{"formula": "ZrIBr2", "sg": "Cmcm", "xc": "r2SCAN+D3(BJ)", "DOS near EF (about ±0.4 eV) [states/eV per atom]": 0.520}
{"formula": "FeSi-type TcSi", "case": "zinc incorporated on the silicon sublattice, 1 out of 16", "xc": "GGA-PBEsol", "DOS near EF (about ±0.4 eV) [states/eV per atom]": 0.692}
{"formula": "ZnNiCaSr", "sg": "R3m", "xc": "GGA-PBEsol", "DOS near EF (about ±0.4 eV) [states/eV per atom]": 0.682}
{"formula": "MoSi5C6", "sg": "P3m1", "xc": "HSE06 hybrid DFT", "DOS near EF (about ±0.4 eV) [states/eV per atom]": 0.117}
{"formula": "NbVMoSi2", "sg": "Cmmm", "xc": "DFT-LDA", "DOS near EF (about ±0.4 eV) [states/eV per atom]": 0.748}
{"formula": "Pt3Mg", "sg": "Cmmm", "case": "neutral magnesium-on-platinum antisite (next to 2 Mg and 10 Pt), 32-atom supercell", "xc": "r2SCAN meta-GGA", "DOS near EF (about ±0.4 eV) [states/eV per atom]": 0.582}
{"formula": "Lu8CNO6", "sg": "Fm-3m", "xc": "GGA-PBEsol", "DOS near EF (about ±0.4 eV) [states/eV per atom]": 0.263, "arithmetic mean of the Voigt and Reuss shear moduli [GPa]": 114.3, "VRH Young's modulus [GPa]": 279.0, "highest Γ-point phonon frequency of the simulation cell [cm^-1]": 546.7, "mixing enthalpy with respect to Pm-3m Lu4NO3 and Pm-3m Lu4CO3 [meV atom⁻¹]": -3.441, "Poisson's ratio (Voigt–Reuss–Hill average)": 0.220}
{"formula": "Hf4BN3", "sg": "Pm-3m", "case": "neutral vacancy on the boron sublattice, 32-atom supercell", "xc": "HSE06 hybrid DFT", "DOS near EF (about ±0.4 eV) [states/eV per atom]": 0.241}
{"formula": "Zr6GaBi", "sg": "Pm-3", "case": "Hg substituting for Ga, 1 in 4", "xc": "GAM", "DOS near EF (about ±0.4 eV) [states/eV per atom]": 1.217}
{"formula": "In4HgSe3", "sg": "Pmn21", "xc": "r2SCAN+D4", "DOS near EF (about ±0.4 eV) [states/eV per atom]": 0.070}
{"formula": "AlFeCrW", "sg": "F-43m", "case": "neutral aluminum-on-tungsten antisite, 32-atom supercell", "xc": "OFR2", "DOS near EF (about ±0.4 eV) [states/eV per atom]": 0.732, "spin polarisation in the vicinity of the Fermi level [%]": -65.29, "total magnetization of the cell [μ_B]": 10.96, "largest atomic spin magnetic moment [μ_B]": 1.806}
{"formula": "IrNiCuS4", "sg": "Imma", "case": "neutral vacancy on the copper sublattice, 28-atom supercell", "xc": "HSE06 hybrid DFT", "DOS near EF (about ±0.4 eV) [states/eV per atom]": 0.338}
{"formula": "Mg4Co", "sg": "C2/c", "case": "Mn substituting for Co, 1 in 6", "xc": "GGA-PBEsol", "DOS near EF (about ±0.4 eV) [states/eV per atom]": 0.590, "spin polarisation in the vicinity of the Fermi level [%]": -34.01, "total magnetization of the cell [μ_B]": 7.628, "largest atomic spin magnetic moment [μ_B]": 3.277}
{"formula": "AlZrMg14", "sg": "Amm2", "case": "cadmium incorporated on the magnesium sublattice (site 7 of 7), 7.14% Cd substitution", "xc": "HSE06 hybrid DFT", "DOS near EF (about ±0.4 eV) [states/eV per atom]": 0.388}
{"formula": "AuAgY3La", "sg": "I4/mmm", "xc": "HSE06 hybrid DFT", "DOS near EF (about ±0.4 eV) [states/eV per atom]": 0.837}
{"formula": "InRh4Sr2As3", "sg": "C222", "case": "ruthenium incorporated on the rhodium sublattice (site 2 of 3), 1 out of 12", "xc": "HSE06 hybrid DFT", "DOS near EF (about ±0.4 eV) [states/eV per atom]": 0.389}